* hexagonal RbCdP (rubidium cadmium phosphide) (space group No. 187), element: Rb: PBEsol, harmonic single-axis r.m.s. vibration amplitude of rubidium at 298 K calculated with the PBEsol functional 0.150 angstrom
* RbCdSb (space group P63/mmc), element: Rb: PBEsol, harmonic single-axis r.m.s. vibration amplitude of rubidium at 298 K calculated with the PBEsol functional 0.167 angstrom